Simulation summary

Compound & Symmetry & System & Theory & Remark & Isotropic ⁸⁹Y hyperfine coupling a [MHz] & Axial ⁸⁹Y hyperfine coupling b (A∥ = a + 2b) [MHz] \\
\hline
cubic Y2O3 & Ia-3 & vacancy of Y next to interstitial H, charge -1, spin 1/2, on the Y site with 6 O at a mean 2.28 Å, about C1 symmetry, nucleus: Y with 6 O at 2.12 to 2.39 Å, 2.39 Å from the atom with the most spin & HSE & this charge is never the stable one; the isotropic part lacks core polarization & 5.12 & 0.26 \\